DFT results

PBEsol predicts that Ag1 Al1 O8 Te2 [C2/m, No. 12] has a volume per atom of 14 Å³/atom.